Calculations on a neutral Ta vacancy in TaCoSb [No. 216] (24-atom cell, from the pure elements) with DFT-r2SCAN (remark: doubtful: it includes the strain energy of another functional's geometry) yield an E$_{form}$ of -2.97 eV.

With DFT-PBEsol, we obtain for a neutral Co-on-Al antisite in B2 CoAl [No. 221] (32-atom cell, Co-rich) an E$_{form}$ of 0.79 eV.

With DFT-PBE, we obtain for a neutral O vacancy (next to 2 Ta) in TaAsO5 [P4/nmm] (28-atom cell, from the pure elements) an E$_{form}$ of 6.51 eV.

With DFT-PBEsol, we obtain for a neutral interstitial O atom in PtPdGe$_{2}$ [No. 31] (32-atom cell, from the pure elements) an E$_{form}$ of 0.46 eV.